First-principles data

With rev-vdW-DF2 on r2SCAN+rVV10 geometries, we obtain for one Pb atom on free-standing graphene with a four-atom hole (one C and its three neighbours) (remark: not checked against measurements) a ΔE‡ for passage through the sheet, relative to the landing site of 2.56 eV.

With PBEsol, we obtain for a perovskite-type SrTiO3/LaAlO3 superlattice with (001) interfaces (repeating sequence of 3 then 1 cation planes, unstressed cell) (remark: not checked against measurements) an energy with respect to 0.75 SrTiO3 + 0.25 LaAlO3 in their perovskite phases of 20.2 meV per formula unit.

With optB88-vdW//rev-vdW-DF2, we obtain for the reaction H2* → 2 H* on Al/Sc-terminated Al3Sc(111) precovered with 13.8 Al per nm² (A = 1.16 nm²) (remark: the same calculation in rev-vdW-DF2 missed its lab check on clean surfaces' barriers; only an estimate, as no saddle converged; it binds differently on the clean surface) a coverage-induced shift of the transition-state energy from its clean-surface value, both relative to the gas phase of 0.44 eV.

Calculations on the intermediate in the aqueous cleavage of the Si-N bond of Si(NHSiH3)2(OH)-NHSiH3 (a cluster model of silicon nitride) by water (helped by HF) (3 further explicit waters, etchant at 1 mol/L, associative path; at this point: adduct) with B3LYP-D4/C-PCM yield a Si–N(leaving group) distance of 2.018 Å.

Calculations on the reaction Hf(NMe2)4 → Hf(NMe2)3* + NMe2* (Hf(NMe2)4 = tetrakis(dimethylamido)hafnium) on hydroxylated monoclinic ZrO2(-111), with 4.5 bridging OH per nm² (1.33 nm² cell, gas at 10 Pa) with transition-state theory on HSE06-D3(BJ)//r2SCAN+rVV10 (remark: r2SCAN+rVV10 missed its lab check on sticking probabilities; includes a rearrangement of the surface; the product can fall back, so it assumes a further step that takes 1 s; with estimated vibrations) yield a log10 of net reaction events per site per second at 150 °C, disregarding competing reactions of -3.4, a log10 of net reaction events per site per second at 250 °C, disregarding competing reactions of -2.7, a log10 of net reaction events per site per second at 350 °C, disregarding competing reactions of -2.3 and a log10 of net reaction events per site per second at 450 °C, disregarding competing reactions of -2.3.

With rev-vdW-DF2, we obtain for a single Al-for-Co substitution 0.1 Å under the mixed Co–Si termination of CoSi(100) a z(Al) − z(top atoms of clean surface) of 0.29 Å, a deviation of the aluminum atom from the regular lattice position of 0.38 Å, a nearest-neighbor Al–Si distance of 2.44 Å, a nearest-neighbor Al–Co distance of 2.59 Å, an Al Bader charge of 1.41 e and a maximum relaxation distance of any host atom of 0.21 Å.

With PBEsol, we obtain for monoclinic (P21/c) ZrO2 with Ce on 12.5% of the cation sites (stress-free, one quasi-random Zr28Ce4O64 cell) an εr^S (static, mean) of 22.3, a minimum principal static dielectric constant (clamped, constant strain) of 19.0, a middle eigenvalue of the static dielectric tensor at fixed strain of 22.8 and a maximum principal static dielectric constant, strain-clamped of 25.0.

Calculations on the first transition state in the aqueous cleavage of the B-N bond of B(OH)2-NHSiH3 (a cluster model of SiBN) by acid hydrolysis with H3O⁺ (3 further explicit waters, etchant at 1 mol/L, associative path; at this point: B-O forms) with ωB97M-V/SMD//B3LYP-D4 yield a Wiberg bond order between the central B and the leaving N of 0.72, a net atomic charge of the boron centre from intrinsic atomic orbitals of 0.90 e, a partial charge on the leaving nitrogen from intrinsic atomic orbital analysis of -0.82 e and a Wiberg index of the developing B···O bond of 0.18.

Calculations on Ni substituting for Si at the coincidence interface of Pnma NiSi(010) with two sheets of graphene (most stable site, one antisite atom per 1.13 nm², matched at 4:21 surface cells, rotated by 12.6°, graphene strained by 2.4% and 1%) with r2SCAN+rVV10 (remark: an idealized interface, with no sites tried inside the graphene) yield a shortest Ni-Si bond length at the antisite atom of 2.18 Å, a d_min(Ni-Ni) from the antisite atom of 2.40 Å, a Bader charge on the Ni antisite atom of -0.42 e and an atomic volume of the Ni antisite from Voronoi tessellation of 14.9 Å³.

Calculations on an isolated pair of neutral Li and Ag atoms (lowest electronic state found, head-on collision, by centre-of-mass energy) with scalar-relativistic CCSD(T) (remark: not checked against measurements) yield a classical turning point at 1000 eV of 0.3254 Å and a classical turning point at 3000 eV of 0.1927 Å.

With r2SCAN+rVV10//rev-vdW-DF2, we obtain for the reaction Rh(MeCp)* → Rh* + (MeCp)* on Rh(211) (remark: the same calculation in rev-vdW-DF2 missed its lab check; the slab's lower magnetic state isn't used) an Ea from the adsorbed reactant of 0.50 eV.

With RPBE-D3//r2SCAN+rVV10, we obtain for NH2 on hydroxylated m-HfO2(-111) (2.3 terminal OH, 2.3 bridging OH, 2.3 H2O per nm²) (molecularly adsorbed at 0.76 per nm²) (remark: not checked against measurements) an adsorbate binding energy Eb (more negative = stronger binding) of -0.93 eV.

With DD-r2SCAN, we obtain for interstitial Au in α-Al2O3 [R-3c] (net spin 0 μB at charge +5 and 1 μB at charge +4) (remark: the same atoms are lower as another defect; one charge is never the lowest (negative U); an unsure charge correction) a ΔQ (+5/+4) of 1.59 amu^½ Å and a largest atomic displacement between the +5 and +4 charge states of 0.19 Å.

Calculations on regular Zn-O bond near the a-SiO2/a-InGaZnO4 interface (0.6 Å into the amorphous SiO2 from interface 1, total charge 0, reaction: among the atoms of Zn-O + NH3, a step that breaks In-O, In-O, Zn-O, Zn-O, Zn-O, Si-N and N-H and forms In-O, Zn-N, Zn-O, Zn-N and O-H) with HSE06 + transition-state theory with a kT/h prefactor (remark: one path at one site in one model; a more direct path may be much lower; may include a change elsewhere in the stack; not checked against measurements) yield a log10 of the ZPE-corrected forward rate constant in s⁻¹ at 125 °C of -39.5, a log10 of the ZPE-corrected forward rate constant in s⁻¹ at 400 °C of -17.9, a log10 k_−1 (k_−1 in s⁻¹, reverse step, ZPE-corrected) at 125 °C of -9.1 and a log10 k_−1 (k_−1 in s⁻¹, reverse step, ZPE-corrected) at 400 °C of 0.1.

Calculations on the reaction Ru(C5H5)* + H2 → RuH* + CpH on TiN(111), with a full layer of O in the places of the next N, and H on one O in three, carrying the product of O-H* + RuCp2 → O-Ru(C5H5)* + CpH (in-plane cell area 0.93 nm², pressure of the gas 10 Pa) with transition-state theory on optB88-vdW//r2SCAN+rVV10 (remark: not checked against measurements; a higher saddle may lie on the way; an unconfirmed saddle; its electronic state is in doubt; the saddle covers only an earlier part of the step; with estimated vibrations) yield a log10 of net reaction events per site per second at 150 °C, disregarding competing reactions of -28.1, a log10 of net reaction events per site per second at 250 °C, disregarding competing reactions of -21.4, a log10 of net reaction events per site per second at 350 °C, disregarding competing reactions of -16.9 and a log10 of net reaction events per site per second at 450 °C, disregarding competing reactions of -13.7.

With r2SCAN-D4//ωB97X-D3(BJ), we obtain for gaseous Rh(C4H6) (name: (butadiene)rhodium) (remark: not checked against measurements; a ground state's spin is unsure) an electron affinity E(optimized neutral) − E(optimized anion) of 0.52 eV and a VDE (anion) of 0.68 eV.

With RPBE//rev-vdW-DF2, we obtain for MoI3 adsorbed on the Si-terminated Mo5Si3(110) surface (remark: the same calculation in rev-vdW-DF2 missed its lab check) an adsorption energy ΔE_ads (exothermic negative) of -3.92 eV and a formation energy relative to Mo(s), HI(g) and H2(g) of -3.58 eV.

With RPBE on r2SCAN+rVV10 geometries, we obtain for Na (single atom) / free-standing pristine 1L 1T-PtS2 (remark: not checked against measurements) a ΔE‡ for passage through the sheet, relative to the landing site of 4.59 eV.

With BEEF-vdW on rescaled rev-vdW-DF2 geometries, we obtain for inward migration of atomic oxygen at the (110) surface of niobium (1.6 O/nm², most stable surface site → most stable subsurface site within the top 2.15 Å) an overall electronic energy barrier (w/o ZPVE) of 1.83 eV.

With r2SCAN, we obtain for wurtzite-structure Al0.75Sc0.25N with 16.7% of its cation sites occupied by Y ((0001) film, in-plane biaxial strain +1%, a single quasi-random Al28Sc12Y8N48 configuration) (remark: the same calculation in r2SCAN+rVV10 missed its lab check) an electromechanical coupling coefficient k_t² of 23.3 %.

With scalar-relativistic r2SCAN, we obtain for the boron–oxygen neutral-atom pair in isolation (lowest-energy electronic solution found) an energy of the HOMO with the atoms 0.6 Å apart of -5.71 eV, an energy of the HOMO with the atoms 0.7 Å apart of -7.36 eV, an energy of the HOMO with the atoms 0.8 Å apart of -7.87 eV, an energy of the HOMO with the atoms 0.9 Å apart of -8.22 eV and an energy of the HOMO with the atoms 1 Å apart of -8.49 eV.

With r2SCAN+rVV10//rev-vdW-DF2, we obtain for the reaction BH2OCH(CH2N(CH3)2)(CH3)* → BHOCH(CH2N(CH3)2)(CH3)* + H* on Ni(111) (remark: the same calculation in rev-vdW-DF2 missed its lab check) an Ea from the adsorbed reactant of 0.04 eV and an ETS relative to the gas-phase reactant of -2.05 eV.

Calculations on the chlorine–barium neutral-atom pair in isolation (lowest state found, positive when the dipole vector (− to +) points toward Ba) with scalar-relativistic r2SCAN yield a dipole moment function μ(R) at R = 0.6 Å of -1.61 D, a dipole moment function μ(R) at R = 0.7 Å of 0.73 D, a dipole moment function μ(R) at R = 0.8 Å of 2.18 D, a dipole moment function μ(R) at R = 0.9 Å of 1.42 D, a dipole moment function μ(R) at R = 1 Å of 1.17 D and a dipole moment function μ(R) at R = 1.1 Å of 2.73 D.

With harmonic transition-state theory on rev-vdW-DF2, we obtain for the loss of one H atom from adsorbed SiH4 to the Mo(110) surface, leaving SiH3* and H*, at an oxygen precoverage of 10.7 atoms per nm² (A = 1.12 nm²) (remark: this method missed its lab check on clean surfaces' barriers; the layer has a lower arrangement that the search missed; any barrier to entering the layer is left out) a log10 of the reactive sticking coefficient at 300 °C, neglecting site blocking by the layer of -0.9.